| Compound | System | Theory | Remark | Result |
|---|---|---|---|---|
| F-43m BP with [Se_P] = 1.3×10²¹ cm⁻³ (3.12% of P sites) | neutral dopants in a periodic supercell, undoped r2SCAN lattice parameters, without SOC | TASK on r2SCAN geometries | not checked against measurements | theoretical host E_g without dopants 1.479 eV |
| hexagonal GaN (P63mc) with Ca substituting for 6.25% of the Ga atoms (2.7×10²¹ cm⁻³) | neutral dopants in a periodic supercell, undoped r2SCAN lattice parameters, without SOC | LAK on r2SCAN geometries | not checked against measurements | theoretical host E_g without dopants 2.704 eV |
| β-Ga2O3 (C2/m) with Ce on 1.67% of the Ga sites (6.3×10²⁰ cm⁻³) | periodic array of neutral dopants, site beside 6 O, at the undoped r2SCAN lattice, no spin-orbit coupling | LAK on r2SCAN geometries | not checked against measurements | theoretical host E_g without dopants 3.245 eV |
| Si3Ge (P-4m2) with Pb on 1.04% of the Si sites (3.8×10²⁰ cm⁻³) | ordered alloy, periodic array of neutral dopants, site beside 2 Si and 2 Ge, at the undoped r2SCAN lattice, site symmetry mm2, no spin-orbit coupling | r2SCAN | not checked against measurements | theoretical host E_g without dopants 0.553 eV |
| AlSb (F-43m) at a substitutional Sn doping level of 5.4×10²⁰ cm⁻³ (Al-site dopant fraction x = 3.12%) | neutral dopants in a periodic supercell, lattice constants fixed at the undoped r2SCAN+rVV10 values, without SOC | HSE06 on r2SCAN geometries | not checked against measurements | theoretical host E_g without dopants 1.739 eV |
| InN (P63mc) with C on 6.25% of the In sites (2.0×10²¹ cm⁻³) | periodic array of neutral dopants, at the undoped r2SCAN lattice, site symmetry m, no spin-orbit coupling | TASK on r2SCAN geometries | not checked against measurements | theoretical host E_g without dopants 0.585 eV |
| cubic ZnS (F-43m) doped with In on 6.25% of the Zn sites (1.6×10²¹ cm⁻³) | neutral dopants in a periodic supercell, undoped r2SCAN lattice parameters, without SOC | r2SCAN | not checked against measurements | theoretical host E_g without dopants 2.704 eV |
| InSb (F-43m) at a substitutional Se doping level of 4.5×10²⁰ cm⁻³ (Sb-site dopant fraction x = 3.12%) | neutral dopants in a periodic supercell, lattice constants fixed at the undoped r2SCAN+rVV10 values, without SOC | r2SCAN | not checked against measurements | theoretical host E_g without dopants 0.106 eV |
| 4H-SiC:Mg (P63mc, 1.56% of Si sites, [Mg] = 7.6×10²⁰ cm⁻³) | periodically repeated neutral dopants, k site coordinated by 4 C, r2SCAN lattice constants of the pristine host, site symmetry 3m, no SOC | HSE06 on r2SCAN geometries | not checked against measurements | theoretical host E_g without dopants 3.136 eV |
| hexagonal 2H-MoSe₂ (P63/mmc) with Mo sites 4.17% occupied by Fe (6.7×10²⁰ dopants/cm³) | bulk layered crystal, periodic neutral dopants, undoped r2SCAN+rVV10 lattice, site symmetry mm2, no SOC | TASK on r2SCAN+rVV10 geometries | not checked against measurements | theoretical host E_g without dopants 1.223 eV |
| InSb (F-43m) with C on 6.25% of the In sites (9.0×10²⁰ cm⁻³) | periodic array of neutral dopants, at the undoped r2SCAN+rVV10 lattice, no spin-orbit coupling | HSE06 on r2SCAN geometries | not checked against measurements | theoretical host E_g without dopants 0.320 eV |
| GaAlAs₂ (P-4m2) with a substitutional C concentration of 3.4×10²⁰/cm³ (1.56% of As lattice sites) | ordered alloy, neutral dopants in a periodic supercell, undoped r2SCAN lattice parameters, without SOC | TASK on r2SCAN geometries | not checked against measurements | theoretical host E_g without dopants 1.992 eV |
| 4H-SiC (P63mc) doped with magnesium to 1.3×10²¹ cm⁻³ (2.78% of the carbon sites) | periodic array of neutral dopants, site beside 4 Si (quasi-cubic), at the undoped r2SCAN lattice, site symmetry 1, no spin-orbit coupling | HSE06 on r2SCAN geometries | not checked against measurements | theoretical host E_g without dopants 3.137 eV |
| c-Ge (Fd-3m) containing 1.4×10²¹ O atoms per cm³ on lattice sites (3.12 at.%) | periodic array of neutral dopants, at the undoped r2SCAN lattice, site symmetry mm2, no spin-orbit coupling, conduction band edge taken at L | HSE06 on r2SCAN geometries | not checked against measurements; the band edge that is followed isn't the host's outermost in this method | theoretical host E_g without dopants 0.733 eV |
| hexagonal 2H-MoS₂ (P63/mmc) with Mo sites 2% occupied by Re (3.7×10²⁰ dopants/cm³) | ordered uncharged dopants in a bulk layered crystal, r2SCAN+rVV10-optimized lattice of the undoped material, spin-orbit effects ignored | TASK on r2SCAN+rVV10 geometries | not checked against measurements; the band edge that is followed isn't the host's outermost in this method | theoretical host E_g without dopants 1.226 eV |
| rutile GeO₂:Sn (P42/mnm) with Sn_Ge on 6.25% of Ge sites, 2.2×10²¹ cm⁻³ | neutral dopants in a periodic supercell, undoped r2SCAN lattice parameters, without SOC | r2SCAN | not checked against measurements | theoretical host E_g without dopants 2.453 eV; theoretical bandgap from the top of the filled bands to the bottom of the empty bands in the doped cell, on the sampled k-mesh 2.598 eV |